Relaxed structures from a DFT study of a Ga dangling bond (backed by three As) near the interface of Al2O3 on In0.5Ga0.5As(110)

They can include metastable forms and reference structures, such as a clean host or a free molecule. Learned potentials proposed many of the starting structures, and made any amorphous part.

A reaction's end (Al60As54Ga30H5In24O90, net moment 1 μB), relaxed in r2SCAN:
263
Lattice="11.849 0 0 0 12.4576 0 0.4713 -0.3127 30.4117" pbc="T T T"
As 1.651 4.129 0.13
As 1.625 8.237 0.173
As 7.357 8.272 0.171
As 1.631 12.44 0.303
As 7.818 4.158 0.433
Ga 3.091 6.195 0.475
Ga 9.069 1.915 0.649
Ga 8.895 6.469 0.662
Ga 8.932 10.04 0.723
Ga 2.732 10.301 0.808
As 7.725 12.291 0.793
Ga 2.759 2.099 0.855
H 8.531 12.305 2.076
In 0.223 4.129 2.345
In 0.276 8.221 2.429
In 6.113 4.165 2.495
In 6.055 8.211 2.459
In 0.167 12.357 2.491
As 10.486 2.03 2.63
As 4.453 2.116 2.614
As 4.43 6.163 2.57
As 10.439 6.201 2.553
As 10.444 10.241 2.636
As 4.4 10.255 2.602
In 5.84 12.396 2.69
Ga 9.001 2.007 4.65
As 1.691 4.108 4.567
As 7.662 4.094 4.615
Ga 9.035 6.174 4.629
As 1.74 8.209 4.612
As 7.63 8.228 4.578
As 1.728 12.387 4.62
Ga 3.061 2.044 4.687
Ga 3.124 6.144 4.652
Ga 3.069 10.296 4.692
Ga 8.992 10.3 4.652
As 7.602 12.389 4.662
As 4.439 2.01 6.748
As 10.364 1.994 6.72
In 0.11 4.075 6.664
In 6.064 4.073 6.711
As 4.456 6.138 6.722
As 10.365 6.15 6.713
In 0.111 8.225 6.666
In 6.054 8.214 6.685
As 4.46 10.299 6.728
As 10.366 10.309 6.701
In 0.121 12.384 6.693
In 6.041 -0.067 6.77
As 1.706 -0.086 8.783
As 7.645 -0.079 8.833
Ga 3.055 2.003 8.815
Ga 9.014 1.991 8.812
As 1.685 4.07 8.772
As 7.648 4.061 8.806
Ga 3.062 6.141 8.764
Ga 9.011 6.141 8.799
As 1.7 8.22 8.754
As 7.652 8.218 8.769
Ga 3.074 10.292 8.779
Ga 9.008 10.302 8.77
As 4.452 6.126 10.802
In 6.046 8.199 10.844
In 11.965 8.216 10.848
As 4.463 10.281 10.821
As 10.354 10.293 10.833
In 6.021 -0.074 10.9
In 11.971 -0.091 10.877
As 4.418 1.985 10.893
As 10.356 1.981 10.903
In 6.035 4.043 10.882
In 11.966 4.048 10.887
As 10.366 6.128 10.883
Ga 8.905 10.308 12.839
As 1.761 -0.132 12.937
As 1.756 4.049 12.947
Ga 3.109 6.123 12.858
Ga 8.962 6.108 12.94
As 1.755 8.208 12.895
As 7.603 8.185 12.949
Ga 3.158 10.273 12.915
As 7.57 -0.068 13.004
Ga 3.107 1.963 13.012
Ga 8.967 1.979 12.98
As 7.577 4.05 13.007
As 10.27 10.257 14.839
In 11.869 -0.153 14.884
In 11.888 8.242 14.871
As 10.455 2.001 14.98
In 12.035 4.057 15.037
As 4.37 6.118 14.971
As 10.386 6.096 14.971
In 5.998 8.169 15.043
As 4.515 10.311 14.994
As 4.449 1.947 15.15
In 5.994 4.039 15.138
In 6.215 -0.067 15.296
Ga 2.583 6.366 16.662
Ga 2.888 10.073 16.849
As 1.633 -0.171 16.948
Ga 8.939 10.253 16.908
Ga 2.802 1.979 17.013
As 7.92 3.809 16.995
Ga 9.013 6.004 17.018
As 7.584 8.05 17.162
As 1.198 8.282 17.152
Ga 9.607 1.761 17.312
As 1.496 4.193 17.319
As 7.833 -0.034 17.41
H 4.585 11.564 17.849
H 5.236 11.912 18.002
H 7.176 3.926 18.313
O 3.574 6.635 18.279
O 10.348 9.996 18.277
O 10.806 2.827 18.46
O 3.39 1.464 18.908
O 9.971 5.547 18.856
O 10.468 0.495 19.031
O 4.982 4.077 19.127
Al 11.34 4.443 19.098
Al 10.991 11.355 19.195
Al 2.1 0.149 19.298
Al 3.8 5.31 19.389
Al 3.85 7.896 19.481
O 5.158 9.087 19.512
Al 7.045 8.466 19.59
Al 9.749 9.113 19.715
O 8.061 9.891 19.665
O 0.788 11.193 19.759
O 8.767 7.676 19.876
Al 11.165 1.831 19.967
Al 4.02 2.703 19.989
O 6.299 11.573 20.115
O 2.784 4.11 20.229
O 3.217 11.278 20.213
O 1.105 1.374 20.277
Al 8.998 6.041 20.251
O 2.289 8.363 20.319
Al 4.874 10.63 20.349
O 5.938 2.31 20.421
Al 6.246 4.03 20.381
O 0.697 5.699 20.403
O 7.344 5.407 20.527
O 4.526 6.558 20.468
Al 1.9 10.105 20.52
O 10.938 3.611 20.745
O 11.289 8.551 20.659
Al 6.33 0.692 20.788
O 10.075 10.755 20.756
Al 8.113 11.208 20.762
Al 0.786 7.397 20.875
O 8.062 0.542 21.116
O 6.681 7.979 21.359
Al 1.663 4.627 21.492
Al 5.918 6.353 21.572
O 10.678 1.199 21.694
O 3.549 2.163 21.678
Al 1.86 1.799 21.802
O 5.426 4.53 21.889
O 9.825 5.943 21.872
Al 11.192 9.963 21.962
O 5.231 0.42 22.084
O 1.205 9.971 22.145
O 4.975 10.19 22.111
Al 9.023 1.419 22.243
Al 10.211 4.213 22.248
O 7.769 10.489 22.393
O 1.142 3.215 22.528
Al 6.463 9.264 22.541
O 8.747 3.152 22.615
O 2.627 5.454 22.713
O 0.573 7.085 22.697
O 1.426 0.51 22.967
Al 4.819 1.983 23.001
Al 10.633 7.164 22.997
Al 11.479 0.429 23.063
O 5.193 6.618 23.151
O 10.428 8.893 23.169
Al 4.758 11.611 23.247
Al 4.329 5.045 23.329
O 11.046 11.249 23.293
O 8.945 0.443 23.72
O 11.132 4.398 23.73
Al 1.97 9.675 23.712
O 2.895 8.193 23.825
O 6.453 1.973 23.889
Al 1.965 6.635 23.908
Al 7.961 11.389 23.948
O 4.281 3.433 24.045
Al 7.597 3.309 24.115
O 3.213 10.904 24.14
O 4.094 0.747 24.172
O 6.148 8.745 24.175
O 6.262 11.693 24.191
Al 0.471 3.009 24.31
O 11.188 1.568 24.374
Al 4.533 7.665 24.396
Al 2.35 0.581 24.497
O 10.134 6.731 24.624
Al 10.72 10.044 24.59
O 6.925 4.766 24.652
O 3.61 6.04 24.906
O 0.701 9.688 24.907
O 2.068 2.255 24.966
O 8.864 10.273 24.954
Al 9.511 1.286 25.236
Al 6.005 0.671 25.281
Al 11.239 5.352 25.268
O 8.825 2.927 25.352
O 0.913 6.412 25.388
Al 3.702 2.809 25.584
O 12.095 3.856 25.869
Al 6.56 8.528 25.895
O 2.058 -0.187 26.048
O 7.723 0.477 25.966
Al 3.331 11.042 25.978
O 7.53 7.03 26.068
O 4.825 8.199 26.119
Al 9.281 7.051 26.158
O 5.026 1.824 26.344
Al 6.857 5.33 26.284
O 4.939 11.49 26.31
O 10.777 10.337 26.363
Al 3.788 5.628 26.639
O 2.999 4.006 26.743
O 10.202 5.664 26.765
O 2.525 9.726 26.826
Al 0.657 9.963 26.765
Al 8.989 10.116 26.784
O 10.094 1.428 26.885
O 7.141 9.838 26.923
O 5.38 5.459 27.077
Al 1.188 6.837 27.138
Al 8.991 3.067 27.155
Al 1.329 3.685 27.268
O 9.457 8.389 27.288
O 2.906 6.98 27.428
O 7.739 4.328 27.48
Al 3.744 8.582 27.515
O 12.153 8.294 27.579
Al 7.927 0.356 27.733
Al 5.764 10.752 27.696
Al 1.764 0.331 27.83
O 0.95 1.986 27.821
O 0.748 5.293 27.951
O 0.5 11.47 27.96
O 9.083 11.481 27.98
Al 4.969 1.234 28.091
O 3.402 0.572 28.248
Al 11.093 1.869 28.248
O 6.288 -0.104 28.305
O 8.042 2.009 28.271
O 10.41 3.52 28.317
Al 10.862 5.224 28.354
O 4.743 9.598 28.483
Al 10.672 8.267 28.624
Al 10.73 11.494 28.794
Al 6.956 3.343 28.854
O 5.432 2.597 29.031
O 10.516 6.62 29.355
O 10.703 0.721 29.509
O 10.589 9.825 29.494
H 4.635 5.891 29.741

A reaction's end (Al60As54Ga30H5In24O90, net moment 1 μB), relaxed in r2SCAN:
263
Lattice="11.849 0 0 0 12.4576 0 0.4713 -0.3127 30.4117" pbc="T T T"
As 1.634 4.12 0.118
As 1.604 8.231 0.164
As 7.346 8.28 0.157
As 1.609 12.429 0.304
As 7.817 4.177 0.441
Ga 3.071 6.188 0.463
Ga 9.065 1.932 0.64
Ga 8.886 6.486 0.663
Ga 8.914 10.056 0.714
Ga 2.736 2.086 0.848
Ga 2.713 10.291 0.808
As 7.714 12.305 0.779
H 8.517 12.327 2.063
In 0.2 4.119 2.334
In 0.255 8.214 2.421
In 6.036 8.198 2.443
In 6.091 4.154 2.484
In 0.139 12.343 2.488
As 10.468 2.021 2.627
As 4.434 2.101 2.602
As 4.409 6.151 2.556
As 10.422 6.194 2.553
As 4.379 10.239 2.6
As 10.419 10.228 2.631
In 5.82 12.379 2.668
Ga 8.976 1.98 4.639
As 1.667 4.084 4.554
As 7.634 4.065 4.607
Ga 3.1 6.118 4.635
Ga 9.006 6.146 4.623
As 1.716 8.183 4.601
As 7.603 8.201 4.569
Ga 8.962 10.274 4.642
As 1.702 12.359 4.612
As 7.574 12.362 4.644
Ga 3.034 2.017 4.672
Ga 3.043 10.269 4.69
In 11.929 4.035 6.648
In 11.927 8.184 6.646
As 4.405 1.971 6.733
As 10.336 1.953 6.706
In 6.031 4.032 6.7
As 4.427 6.098 6.706
As 10.332 6.109 6.707
In 6.023 8.175 6.674
As 4.428 10.258 6.728
As 10.336 10.269 6.688
In 11.941 12.344 6.684
In 6.005 12.352 6.746
Ga 3.03 6.085 8.745
As 1.664 8.164 8.733
Ga 8.968 10.251 8.749
Ga 8.988 1.936 8.798
Ga 3.019 1.952 8.798
As 1.649 4.019 8.76
As 7.61 3.997 8.796
Ga 8.963 6.081 8.785
As 7.614 8.165 8.763
Ga 3.036 10.236 8.779
As 1.674 12.318 8.777
As 7.61 12.327 8.804
As 4.425 6.051 10.779
In 6.005 8.133 10.839
In 11.895 8.141 10.8
As 4.42 10.215 10.829
As 10.312 10.236 10.809
As 4.381 1.918 10.874
As 10.312 1.911 10.898
In 6.008 3.968 10.88
In 11.921 3.978 10.87
As 10.308 6.051 10.869
In 5.986 12.317 10.863
In 11.933 12.307 10.865
Ga 3.075 6.043 12.825
As 1.691 8.1 12.828
Ga 8.864 10.24 12.812
As 1.708 3.979 12.932
Ga 8.903 6.01 12.926
As 7.574 8.115 12.942
Ga 3.066 10.165 12.892
As 1.724 12.255 12.929
Ga 3.06 1.904 12.983
Ga 8.943 1.901 13.003
As 7.53 3.955 13.023
As 7.515 12.31 12.98
In 11.819 8.078 14.782
As 10.288 10.153 14.771
As 4.344 6.061 14.932
In 11.858 12.234 14.896
As 10.408 1.902 15.047
In 12.011 3.959 15.046
As 10.314 5.962 14.953
As 4.376 10.135 15.002
As 4.408 1.914 15.123
In 6.001 8.079 15.053
In 5.983 12.238 15.149
In 5.986 3.999 15.186
Ga 2.579 6.337 16.623
Ga 2.682 9.918 16.776
Ga 8.984 10.036 16.828
As 7.948 12.279 16.936
Ga 2.8 1.962 17.009
As 7.928 3.694 17.044
As 1.627 12.222 16.993
Ga 9.005 5.9 17.05
As 1.033 8.147 17.085
As 7.585 7.952 17.197
As 1.526 4.184 17.294
Ga 9.734 1.819 17.484
O 3.573 6.68 18.23
H 3.47 9.485 18.194
H 7.109 12.113 18.174
O 10.368 10.04 18.262
H 7.198 3.824 18.371
O 11.019 2.886 18.537
O 3.428 1.483 18.91
O 9.993 5.545 18.886
O 10.478 0.562 19.06
O 4.992 4.132 19.119
Al 11.423 4.522 19.184
Al 11.036 11.408 19.16
Al 2.152 0.172 19.326
Al 3.828 5.392 19.382
Al 3.881 8.025 19.352
Al 7.09 8.513 19.622
O 5.284 9.135 19.565
Al 9.791 9.168 19.715
O 8.092 9.958 19.658
O 0.813 11.222 19.789
O 8.817 7.732 19.883
Al 11.241 1.885 20.029
Al 4.036 2.76 19.979
O 6.312 11.673 20.052
O 2.808 4.173 20.226
O 3.264 11.295 20.206
O 1.162 1.387 20.318
Al 9.018 6.089 20.262
O 2.307 8.395 20.297
O 5.969 2.363 20.421
Al 6.266 4.088 20.365
O 0.706 5.726 20.398
O 4.566 6.666 20.404
Al 4.935 10.674 20.369
O 7.363 5.462 20.515
Al 1.937 10.129 20.531
O 11.329 8.602 20.656
Al 6.355 0.751 20.814
O 10.973 3.654 20.814
O 10.111 10.805 20.75
Al 8.178 11.246 20.79
Al 0.82 7.438 20.865
O 8.095 0.583 21.117
O 6.756 8.014 21.395
Al 1.69 4.661 21.504
Al 5.918 6.421 21.548
O 10.715 1.227 21.714
O 3.59 2.212 21.677
Al 1.91 1.831 21.838
O 5.429 4.6 21.864
O 9.841 5.991 21.89
Al 11.235 10.009 21.959
O 5.258 0.454 22.097
O 5.029 10.239 22.123
O 1.247 10.008 22.157
Al 9.058 1.462 22.25
Al 10.219 4.265 22.284
O 7.799 10.542 22.405
O 1.187 3.25 22.551
O 8.767 3.189 22.633
Al 6.505 9.299 22.563
O 2.652 5.499 22.714
O 0.6 7.117 22.689
O 1.464 0.543 22.995
Al 4.845 2.022 23.014
Al 10.663 7.208 23.004
Al 11.517 0.466 23.086
O 5.2 6.675 23.135
O 10.461 8.936 23.163
Al 4.358 5.092 23.325
O 11.077 11.287 23.297
Al 4.785 11.647 23.266
O 8.974 0.485 23.727
Al 2.001 9.714 23.727
O 11.161 4.438 23.751
O 2.919 8.231 23.838
O 6.475 2.007 23.898
Al 1.99 6.674 23.912
O 4.309 3.477 24.046
Al 7.987 11.438 23.971
Al 7.616 3.344 24.129
O 4.119 0.783 24.179
O 6.175 8.783 24.192
O 3.252 10.932 24.157
O 6.287 11.731 24.204
Al 0.502 3.05 24.33
O 11.22 1.608 24.391
Al 4.558 7.704 24.403
Al 2.38 0.624 24.527
O 10.17 6.779 24.635
Al 10.746 10.078 24.592
O 6.939 4.802 24.656
O 3.643 6.076 24.91
O 0.727 9.726 24.915
O 2.101 2.298 24.983
O 8.889 10.306 24.957
Al 9.539 1.327 25.245
Al 6.023 0.703 25.298
Al 11.272 5.393 25.285
O 8.847 2.965 25.362
O 0.945 6.452 25.395
Al 3.732 2.861 25.594
O 12.129 3.896 25.889
Al 6.585 8.561 25.91
O 7.749 0.506 25.969
Al 3.36 11.074 25.994
O 2.089 -0.154 26.067
O 7.558 7.064 26.073
O 4.849 8.235 26.128
Al 9.308 7.088 26.165
Al 6.882 5.367 26.29
O 4.966 11.534 26.322
O 5.046 1.862 26.352
O 10.799 10.368 26.363
Al 3.815 5.669 26.647
O 3.025 4.049 26.757
O 10.227 5.699 26.772
O 2.549 9.759 26.836
Al 0.678 9.997 26.772
Al 9.015 10.149 26.789
O 10.115 1.465 26.895
O 7.165 9.874 26.932
O 5.407 5.499 27.085
Al 1.214 6.875 27.149
Al 9.016 3.106 27.166
Al 1.359 3.721 27.296
O 9.479 8.424 27.296
O 2.932 7.018 27.435
O 7.765 4.368 27.485
Al 3.769 8.617 27.524
O 12.172 8.329 27.583
Al 7.955 0.392 27.738
Al 5.791 10.79 27.707
O 0.973 2.012 27.827
Al 1.788 0.358 27.854
O 0.771 5.335 27.964
O 0.518 11.498 27.963
O 9.108 11.515 27.982
Al 4.99 1.27 28.102
O 6.314 -0.065 28.312
O 3.426 0.604 28.273
Al 11.116 1.902 28.259
O 8.059 2.047 28.27
O 10.434 3.555 28.326
Al 10.885 5.259 28.364
O 4.767 9.636 28.489
Al 10.695 8.297 28.634
Al 10.751 11.522 28.803
Al 6.973 3.382 28.855
O 5.449 2.64 29.03
O 10.529 6.652 29.362
O 10.72 0.749 29.511
O 10.6 9.853 29.501
H 4.609 5.886 29.724

A reaction's end (Al60As54Ga30H5In24O90, net moment 1 μB), relaxed in HSE06:
263
Lattice="11.849 0 0 0 12.4576 0 0.4713 -0.3127 30.4117" pbc="T T T"
As 1.653 4.13 0.152
As 1.631 8.229 0.193
As 7.364 8.263 0.183
As 1.637 12.438 0.314
As 7.82 4.141 0.433
Ga 3.102 6.191 0.491
Ga 9.078 1.909 0.648
Ga 8.905 6.458 0.662
Ga 8.952 10.027 0.723
Ga 2.734 10.297 0.834
As 7.753 12.28 0.825
Ga 2.762 2.098 0.878
H 8.573 12.292 2.102
In 0.232 4.125 2.362
In 0.284 8.213 2.443
In 6.125 4.158 2.501
In 6.07 8.206 2.471
In 0.176 12.355 2.498
As 10.499 2.027 2.63
As 4.471 2.11 2.627
As 4.45 6.159 2.581
As 10.45 6.194 2.558
As 10.462 10.236 2.639
As 4.419 10.251 2.616
In 5.853 12.39 2.695
Ga 9.011 2.003 4.649
As 1.698 4.103 4.578
As 7.669 4.09 4.618
Ga 9.043 6.171 4.633
As 1.747 8.204 4.622
As 7.638 8.226 4.588
As 1.734 12.383 4.626
Ga 3.072 2.039 4.697
Ga 3.135 6.139 4.66
Ga 3.08 10.293 4.702
Ga 9.003 10.298 4.655
As 7.608 12.385 4.666
As 10.378 1.991 6.719
In 0.12 4.073 6.671
In 6.073 4.071 6.71
As 4.472 6.136 6.729
As 10.379 6.149 6.717
In 0.12 8.224 6.672
In 6.063 8.214 6.692
As 4.475 10.297 6.737
As 10.38 10.308 6.705
In 0.132 12.382 6.698
In 6.051 -0.069 6.773
As 4.454 2.007 6.756
As 1.711 -0.086 8.788
As 7.649 -0.079 8.836
Ga 3.065 2.001 8.821
Ga 9.024 1.99 8.809
As 1.691 4.069 8.777
As 7.654 4.06 8.801
Ga 3.07 6.142 8.768
Ga 9.019 6.142 8.8
As 1.704 8.221 8.758
As 7.657 8.218 8.775
Ga 3.082 10.293 8.786
Ga 9.016 10.303 8.774
As 4.464 6.13 10.805
In 6.053 8.204 10.849
In 11.972 8.22 10.848
As 4.474 10.285 10.828
As 10.366 10.295 10.838
In 6.029 -0.072 10.901
In 11.98 -0.091 10.882
As 4.429 1.987 10.898
As 10.371 1.982 10.897
In 6.04 4.045 10.871
In 11.974 4.051 10.888
As 10.38 6.131 10.883
Ga 8.913 10.313 12.844
As 1.757 -0.127 12.947
As 1.76 4.054 12.947
Ga 3.113 6.131 12.858
Ga 8.969 6.113 12.936
As 1.757 8.215 12.893
Ga 3.163 10.281 12.922
As 7.573 -0.064 13.005
Ga 3.11 1.965 13.015
Ga 8.974 1.982 12.967
As 7.584 4.053 12.988
As 7.607 8.188 12.952
As 10.281 10.262 14.847
In 11.873 -0.148 14.903
In 11.895 8.248 14.867
As 10.465 2.01 14.963
In 12.037 4.067 15.03
As 4.377 6.123 14.971
As 10.392 6.106 14.97
In 6.005 8.173 15.046
As 4.535 10.318 14.995
As 4.455 1.952 15.15
In 5.993 4.044 15.102
In 6.224 -0.057 15.297
Ga 2.585 6.361 16.666
Ga 2.906 10.059 16.847
Ga 8.95 10.262 16.919
As 1.661 12.28 16.943
Ga 2.808 1.982 17.021
As 7.898 3.84 16.965
Ga 9.008 6.025 17.014
As 1.203 8.282 17.145
As 7.585 8.072 17.167
Ga 9.565 1.81 17.267
As 1.48 4.188 17.319
As 7.839 -0.018 17.41
H 4.589 11.611 17.845
H 5.263 11.914 17.996
H 7.124 3.939 18.262
O 3.572 6.631 18.283
O 10.345 9.99 18.294
O 10.768 2.813 18.453
O 3.381 1.471 18.914
O 9.952 5.543 18.852
O 10.465 0.477 19.054
O 4.978 4.077 19.137
Al 11.308 4.423 19.083
Al 10.987 11.346 19.215
Al 2.091 0.148 19.3
Al 3.802 5.315 19.399
Al 3.843 7.904 19.473
O 5.156 9.09 19.521
Al 7.038 8.472 19.599
Al 9.739 9.114 19.73
O 8.055 9.893 19.679
O 0.789 11.188 19.759
O 8.758 7.677 19.876
Al 11.152 1.82 19.959
Al 4.01 2.708 19.996
O 6.293 11.579 20.122
O 2.781 4.117 20.23
O 3.213 11.276 20.216
O 1.095 1.373 20.275
Al 8.989 6.043 20.251
O 2.282 8.363 20.317
O 5.933 2.317 20.434
Al 6.233 4.036 20.395
O 0.698 5.708 20.412
Al 4.87 10.634 20.355
O 7.337 5.405 20.53
O 4.525 6.569 20.463
Al 1.899 10.102 20.517
O 10.925 3.609 20.73
O 11.28 8.545 20.673
Al 6.324 0.697 20.795
O 10.07 10.742 20.771
Al 8.103 11.211 20.773
Al 0.784 7.4 20.883
O 8.053 0.542 21.128
O 6.676 7.984 21.366
Al 1.657 4.636 21.489
Al 5.908 6.361 21.572
O 10.671 1.209 21.698
O 3.537 2.166 21.678
Al 1.847 1.805 21.797
O 5.413 4.545 21.89
O 9.823 5.942 21.868
Al 11.194 9.956 21.97
O 5.22 0.425 22.084
O 1.205 9.965 22.143
O 4.972 10.198 22.117
Al 9.02 1.424 22.245
Al 10.211 4.212 22.239
O 7.76 10.494 22.403
O 1.133 3.223 22.518
Al 6.456 9.27 22.547
O 8.745 3.154 22.616
O 2.618 5.457 22.715
O 0.57 7.088 22.701
O 1.415 0.522 22.966
Al 4.809 1.986 22.998
Al 10.633 7.164 22.994
Al 11.469 0.433 23.061
O 5.181 6.62 23.149
O 10.433 8.892 23.183
Al 4.753 11.619 23.25
Al 4.316 5.051 23.325
O 11.051 11.251 23.292
O 8.946 0.446 23.72
O 11.129 4.397 23.72
Al 1.965 9.681 23.713
O 2.887 8.198 23.831
O 6.444 1.979 23.884
Al 1.96 6.638 23.907
O 4.277 3.437 24.038
Al 7.956 11.399 23.955
Al 7.595 3.308 24.115
O 3.202 10.915 24.136
O 4.086 0.752 24.168
O 6.142 8.739 24.176
O 6.256 11.704 24.189
Al 0.465 3.01 24.296
O 11.182 1.572 24.37
Al 4.524 7.665 24.393
Al 2.343 0.585 24.491
O 10.127 6.723 24.616
Al 10.722 10.052 24.593
O 6.926 4.76 24.657
O 3.601 6.042 24.899
O 0.7 9.702 24.91
O 2.062 2.259 24.958
O 8.872 10.29 24.953
Al 9.509 1.294 25.229
Al 6.001 0.683 25.271
Al 11.237 5.351 25.257
O 8.818 2.927 25.352
O 0.908 6.412 25.384
Al 3.696 2.808 25.572
O 12.092 3.857 25.853
Al 6.554 8.513 25.893
O 2.051 -0.18 26.042
O 7.716 0.481 25.955
Al 3.321 11.05 25.975
O 7.527 7.019 26.067
Al 9.276 7.042 26.147
O 4.821 8.188 26.112
O 5.014 1.819 26.336
Al 6.851 5.319 26.286
O 4.93 11.484 26.301
O 10.776 10.328 26.368
Al 3.782 5.63 26.631
O 2.994 4.006 26.73
O 10.2 5.659 26.751
O 2.522 9.73 26.82
Al 0.656 9.961 26.765
Al 8.987 10.108 26.776
O 10.087 1.426 26.877
O 7.139 9.827 26.909
O 5.371 5.456 27.068
Al 1.183 6.831 27.132
Al 8.981 3.058 27.154
Al 1.324 3.682 27.246
O 9.453 8.38 27.273
O 2.9 6.981 27.421
O 7.726 4.312 27.483
Al 3.74 8.582 27.501
O 12.153 8.289 27.575
Al 7.921 0.349 27.717
Al 5.76 10.743 27.676
Al 1.759 0.334 27.823
O 0.945 1.99 27.816
O 0.746 5.284 27.94
O 0.499 11.472 27.955
O 9.076 11.476 27.968
Al 4.961 1.217 28.078
O 3.395 0.559 28.245
Al 11.086 1.867 28.237
O 6.285 -0.117 28.288
O 8.044 1.995 28.27
O 10.404 3.517 28.305
Al 10.86 5.219 28.337
O 4.746 9.589 28.463
Al 10.667 8.261 28.609
Al 10.723 11.489 28.775
Al 6.954 3.32 28.854
O 5.435 2.572 29.021
O 10.513 6.613 29.338
O 10.698 0.717 29.493
O 10.581 9.82 29.477
H 4.646 5.886 29.751
